Calculated properties

Q: What does BSE on r²SCAN give for GeN2S2O8F6 (P21/c)?
A: The N K-edge linear dichroism is 25.54 Mb and the E_CBM − E_peak for the first N K-edge XANES peak (BSE) is 7.2 eV.

Q: What does DFT (r2SCAN) give for hexagonal Na2MgSn (P63/mmc)?
A: The E_form is -0.28 eV per atom.

Q: What does r²SCAN+U give for orthorhombic NaFePtO4 (Pmc21)?
A: The shear modulus is 75 GPa and the elastic modulus is 194 GPa.

Q: What does phonons at Γ and the response to a field (r²SCAN+rVV10) give for monoclinic MgTe9 (C2) (temperature: 600, bands: hse06, carriers: holes, doping: 19)?
A: The ε_static as supplied to AMSET is 36.0 and the effective POP energy is 12 meV.

Task: estimate the DFT (r2SCAN) result for trigonal LuInN2 (P3m1).
Answer: total magnetic moment per atom 0.00 μ_B/atom

Task: estimate the DFT (r2SCAN) result for tetragonal LiSiC2 (I-4m2).
Answer: volumetric mass density 1.61 g/cc, signed distance to the hull of all other phases (positive above) 606 meV per atom and cohesive energy 4.96 eV per atom

Task: estimate the DFT (r2SCAN) result for Re4Co3Ru (P-6m2).
Answer: shear modulus 134 GPa and elastic modulus 349 GPa

Task: estimate the hybrid DFT (HSE06) result for CuCd3AlTe5 (C2221).
Answer: computed electronic band gap 1.74 eV

Task: estimate the DFT (PBEsol) result for tetragonal BaCu3AuTe2 (P4/nmm).
Answer: volume per atom 21.5 Å³ per atom

Q: What does r²SCAN's bands fitted to HSE06's (with spin-orbit coupling) give for NaInSb2 (P21)?
A: The HSE06+SOC band gap of the bands used is 0.75 eV.

Q: What does r²SCAN, of the electrons alone, at long wavelengths give for orthorhombic ScGaAs2 (Pmc21)?
A: The optical anisotropy Δn is 0.164 and the refractive index n is 3.214.

Q: What does Boltzmann equation in the hybrid HSE06 give for hexagonal BaNiO3 (P63cm) (temperature: 300)?
A: The average frequency-normalised phonon broadening at room temperature at the HSE06 level is 1.4 % and the off-diagonal share of the lattice thermal conductivity at room temperature in an HSE06 BTE calculation is 6.45 %.

Q: What does DFT (r2SCAN) give for Cs3K3Pd2PtC6 (C2) (temperature: 300)?
A: The κL along c at room temperature (r2SCAN-BTE) is 0.69 W/(m K).

Q: What does G0W0@HSE06 give for orthorhombic PdSe2 (Pbca) (start: HSE06, carriers: electrons)?
A: The G0W0 electron effective mass along the lightest direction is 0.31 m0, the G₀W₀ conduction-band effective mass in the heavy-mass direction is 0.72 m0, the assured m*_DOS,e (G₀W₀) is 1.02 m0, the Nv*K* (electrons, G_0W_0) is 4 and the assured electron complexity factor (G0W0) is 4.

Q: What does PBEsol, with independent particles give for tetragonal TaGeAs (P4/nmm) (gap: HSE06, wavelength: 365, period: 100, width: 30, height: 150)?
A: The refractive index n of the film at 365 nm is 4.11 and the film extinction coefficient at 365 nm is 2.88.

Task: estimate the PBEsol, with HSE06's band energies result for tetragonal BaCu2Se2 (I4/mmm).
Answer: acoustic-phonon resistivity share ρac/ρ for electrons (nearest 5%) 0.00 %, momentum relaxation time τm of electrons 17 fs, electron mobility along the highest-mobility axis (full matrix elements) 120 cm²/(V s), thermopower magnitude at an electron density of 10¹⁸ cm⁻³ from the same model 400 μV/K, electron density-of-states effective mass (HSE06) 0.61 m0 and in-plane (basal) mobility of electrons in a uniaxial crystal 120 cm²/(V s)

Q: What does r²SCAN+rVV10 give for rhombohedral CuSiPS(11-20) (R3m)?
A: The γ_surf is 0.85 J/m2.

Task: estimate the DFT (r2SCAN) result for rhombohedral Ca2Lu3N4 (R-3m).
Answer: volumetric mass density 7.42 g/cc, signed distance to the hull of all other phases (positive above) 21 meV per atom, cohesive energy 5.66 eV per atom and N(EF) 0.08 per eV per atom

Task: estimate the Boltzmann equation in PET-MAD, on a structure that the potential relaxed and DFT didn't, with Mg's mass set to 112.4 result for rhombohedral MgAlSbTe (R3m) (temperature: 300, mass of: Mg, mass: 112.4).
Answer: κC/(κP + κC) at room temperature (MLIP-based phonon BTE, mass substitution on one element) 0.34 %, MLP-BTE ratio of four-phonon to total scattering for heat-conducting modes at room temperature, with the mass of one atomic species altered 17.8 %, phonon mean free path at 50% cumulative lattice thermal conductivity at room temperature (BTE, machine-learning potential, one element's mass changed) 91.6 nm, a-axis phonon thermal conductivity κph at room temperature (Boltzmann transport, machine-learned force field, one element's mass artificially changed) 13.46 W/(m K), κL along b at room temperature (BTE, MLIP, one element's mass modified) 13.46 W/(m K) and κ_lat,c (300 K, BTE, ML potential, mass substitution on one element) 9.22 W/(m K)

Q: What does DD-r²SCANH with spin-orbit coupling give for triclinic Cs4Fe3AuAl3H18 (P-1)?
A: The DD-r2SCANH minimum direct gap minus fundamental gap is 0.06 eV.

Task: estimate the DFT (r2SCAN) result for triclinic Mg4P6N12Te (P1).
Answer: volumetric mass density 3.30 g/cc, signed distance to the hull of all other phases (positive above) 148 meV per atom and cohesive energy 4.59 eV per atom

Q: What does DFT (r2SCAN) give for K2NiF4-type Ba2RuO4(0 0 1)?
A: The work function is 1.75 eV.

Task: estimate the DFT (r2SCAN) result for triclinic Mo8O15N (P1).
Answer: volume per atom 11.0 Å³ per atom

Q: What does r²SCAN+rVV10 give for tetragonal Mg4Te3I2 (I-4m2)?
A: The bulk modulus B0 is 21 GPa.